DFT results

Calculations on La2Si2O7 (C2/m) with MACE-MPA-0+D3(BJ) (machine-learned potential) yield a ΔHf of -3.42 eV atom⁻¹.
With PBEsol+DMFT, we obtain for CsPdO6Br (P312) a maximum PM-phase persistent d-shell moment of 0.000 μ_B and a largest unscreened (instantaneous) d-shell local moment of 1.123 μ_B.
With DFT (LDA), we obtain for Cd2HgZn3S6 (P3m1) (ε_biax = -1% in the (10-10) plane) a theoretical bandgap of 0.61 eV.
Calculations on Ge4Si (I4/mmm) with DFT-PBEsol yield a phonon-limited basal-plane resistivity at 300 K of 20.69 μΩ·cm, a phonon-limited electrical resistivity ρc at 300 K of 15.14 μΩ·cm, an electron-phonon coupling parameter of 1.295 and an electron mean free path (EMFP) at 300 K of 4.425 nm.
With SCAN, we obtain for Y2Hf2GeSi (P4mm) a cell volume per atom of 22.3 Å3/atom.
As measured, unstrained ZnO (zincite, P63mc) has a refractive index of 2.008 (at 589 nm). With HSE06+BSE, we obtain for rock-salt ZnO (Fm-3m) (sheared by +3.6% between the [110] and [001] axes) a refractive index at 589 nm including excitonic effects of 2.232.
Calculations on HfZrSi (Ima2) with optB88-vdW yield a theoretical bandgap of 0.00 eV.
Calculations on W2MoGeC4 (P3m1) (ε_biax = -0.5% in the (11-20) plane) with DFT-r2SCAN yield a lattice strain perpendicular to the (11-20) planes of 0.574 %.
Calculations on CdZn3Hg2S5Se (Cm) with PET-MAD-S 1.6 (machine-learned potential) (remark: without LO-TO splitting) yield a highest optical phonon frequency at Γ of 316 cm⁻¹.
With r2SCAN+D3(BJ), we obtain for Pt3S2Se4 (Cm) a cell volume per atom of 20.2 Å3/atom.
With OFR2, we obtain for HfTaNb2N4 (P4mm) a cell volume per atom of 10.8 Å3/atom.
Calculations on CaYPt2 (P4/mmm) with DFT-PBEsol yield a minimum optical phonon frequency ω_min at the Γ point (imaginary modes negative) of 74.09 cm⁻¹, a phonon-limited basal-plane resistivity at 300 K of 6.734 μΩ·cm, a phonon-limited electrical resistivity ρc at 300 K of 7.088 μΩ·cm, an electron-phonon coupling parameter of 0.202 and an electron mean free path (EMFP) at 300 K of 17.61 nm.